Q: What does PET-MAD-S 1.6+D3(BJ) (machine-learned potential) give for Au2TiF6 (P-31m, trigonal)?
A: The enthalpy of formation is -2.26 eV atom⁻¹.

Task: estimate the r2SCAN result for Ni2PtAl5 (Imm2, orthorhombic).
Answer: enthalpy of formation -0.52 eV atom⁻¹

Task: estimate the RPA@r2SCAN result for Pd3Sn (P63/mmc).
Answer: enthalpy of formation -0.54 eV atom⁻¹

Q: What does PBEsol give for Ti3Mo2 (R-3m, rhombohedral)?
A: The enthalpy of formation is -0.12 eV atom⁻¹.

Task: estimate the PBEsol result for MoMnIrGe (F-43m, cubic) (remark: doubtful).
Answer: enthalpy of formation -0.19 eV atom⁻¹

Q: What does LDA give for Cd5Zn2Se2Te5 (R3m, rhombohedral) (remark: doubtful: it includes the strain energy of another functional's geometry)?
A: The enthalpy of formation is -0.31 eV atom⁻¹.

Task: estimate the PBEsol result for Ag2In4BiSbSe4 (C222, orthorhombic).
Answer: enthalpy of formation -0.20 eV atom⁻¹

Q: What does TM give for Rh3PO7 (R3m, rhombohedral) (remark: doubtful: it includes the strain energy of another functional's geometry)?
A: The enthalpy of formation is -0.87 eV atom⁻¹.

Task: estimate the LDA result for Sc7Ge2Te2 (Imm2, orthorhombic) (remark: doubtful: it includes the strain energy of another functional's geometry).
Answer: enthalpy of formation -0.89 eV atom⁻¹

Task: estimate the MACE-MPA-0 (machine-learned potential) result for MoW6Al (P4/mmm, tetragonal).
Answer: enthalpy of formation 0.06 eV atom⁻¹

Q: What does BEEF-vdW give for GdRhGa (P-62m, hexagonal)?
A: The enthalpy of formation is -0.85 eV atom⁻¹.

Task: estimate the MACE-MPA-0 (machine-learned potential) result for CuAu2Sn4 (C2/m, monoclinic).
Answer: enthalpy of formation -0.11 eV atom⁻¹

Q: What does AM05 give for TiNbNi2Zn2 (P-3m1, trigonal) (remark: doubtful: it includes the strain energy of another functional's geometry)?
A: The enthalpy of formation is -0.29 eV atom⁻¹.

Task: estimate the r2SCAN result for FeCu2Al4 (R3m, rhombohedral).
Answer: enthalpy of formation -0.19 eV atom⁻¹

Q: What does HSE06 give for Mg2SiTe4 (I-42m, tetragonal)?
A: The enthalpy of formation is -0.61 eV atom⁻¹.

Task: estimate the r2SCAN+D3(BJ) result for AlBr2I (C2/m).
Answer: enthalpy of formation -1.30 eV atom⁻¹

Task: estimate the PET-MAD-S 1.6 (machine-learned potential) result for AgIn3As2Te2 (P-4m2).
Answer: enthalpy of formation -0.37 eV atom⁻¹

Task: estimate the SevenNet-0 (machine-learned potential) result for PbCdTe2 (C2/m, monoclinic).
Answer: enthalpy of formation -0.38 eV atom⁻¹

Q: What does rVV10 give for Ga2Al3B3As8 (P-6m2, hexagonal) (remark: doubtful: it includes the strain energy of another functional's geometry)?
A: The enthalpy of formation is 0.40 eV atom⁻¹.

Task: estimate the vdW-DF result for ZnBi2S4 (P-3m1, trigonal) (remark: doubtful: it includes the strain energy of another functional's geometry).
Answer: enthalpy of formation -0.44 eV atom⁻¹

Task: estimate the MS2 result for NbWPtCu (Pmm2) (remark: doubtful: it includes the strain energy of another functional's geometry).
Answer: enthalpy of formation -0.12 eV atom⁻¹

Task: estimate the BEEF-vdW result for VSn4Se10 (P-3m1, trigonal) (remark: doubtful: it includes the strain energy of another functional's geometry).
Answer: enthalpy of formation -0.35 eV atom⁻¹

Q: What does HSE06 give for Cs2ZrBr5Cl (I4mm, tetragonal)?
A: The enthalpy of formation is -1.94 eV atom⁻¹.

Q: What does r2SCAN give for RuCo5Cu2 (P-6m2, hexagonal) (remark: doubtful: it includes the strain energy of another functional's geometry)?
A: The enthalpy of formation is 0.14 eV atom⁻¹.